First-principles data

Crystal & Symmetry & Theory & Remark & Mixing energy relative to Zr$_3$ZnIn$_2$ and Ti$_3$ZnIn$_2$ in the P4/mmm structure [meV/atom] \\
\hline
ZrTi5Zn2In4 & I4mm & LDA & doubtful: it includes the strain energy of another functional's geometry & 6.262 \\